Computed values

According to r2SCAN+rVV10, the (021) AuTaTe5 surface (Cmcm) (Te-terminated, with Au and Te beneath and, on the other side, Te-terminated, with Te beneath) has an avg. surface energy γs of 0.39 J/m2 and a directionally averaged mean tensile surface stress f of 0.2 N/m. According to DD-RSH-CAM, O vacancy in Ba2ZnMoO6 (Fm-3m) (remark: further charges may be stable) has a (2+/1+) level relative to the valence band maximum of 3.54 eV and a (2+/1+) level's depth below the conduction band minimum of 0.96 eV.